Simulation summary

Crystal  Space group  System  Theory  Result
C$_2$H$_6$S$_2$  P2$_1$2$_1$2$_1$  -  r²SCAN+D3(BJ)  longest center-to-vertex distance in the C coordination polyhedron 1.092 Å
Si$_3$GeC$_4$  Amm2  12 GPa  HSE06 hybrid DFT  longest center-to-vertex distance in the C coordination polyhedron 1.957 Å; volumetric strain -5.090 %
Zr3PbC  Cmcm  +1.6% biaxial strain in the (010) plane  r2SCAN meta-GGA  longest center-to-vertex distance in the C coordination polyhedron 2.375 Å; out-of-plane strain normal to (010) -2.218 %
C6H3I3  P212121  at 1.5 GPa  HSE06+D3  longest center-to-vertex distance in the C coordination polyhedron 1.388 Å; volumetric strain -14.10 %
Cr$_4$Cu$_2$CN  Pmm2  uniaxial strain ε = -0.75% along [001]  DFT (PBEsol)  longest center-to-vertex distance in the C coordination polyhedron 1.968 Å; average transverse strain 0.152 %
C6H2F4O2  P21/c  at 2 GPa  HSE06+D3  longest center-to-vertex distance in the C coordination polyhedron 1.383 Å; volumetric strain -9.824 %
C$_5$H$_5$NO$_3$S  P2$_1$/c  2 GPa  r²SCAN+D3(BJ)  longest center-to-vertex distance in the C coordination polyhedron 1.385 Å; volumetric strain -7.775 %
C$_{20}$H$_{16}$Br$_2$  P$\bar{1}$  (001)-plane biaxial strain: +0.75%  HSE06+D3  longest center-to-vertex distance in the C coordination polyhedron 1.485 Å; out-of-plane strain normal to (001) -0.902 %